crystal; space group; experiment; theory; result
Sb2O3; Fd-3m, no. 227; a = 11.14 Å (senarmontite); AM05; length of lattice vector a 11.301 Å
cubic Rb2TeI6; -; -; PBEsol; formation energy per atom -0.76 eV atom⁻¹
C15b ZrNi5; -; -; revTPSS; atomic volume 12.0 Å³ per atom
B2 TiOs; -; -; OFR2; formation energy per atom -0.77 eV atom⁻¹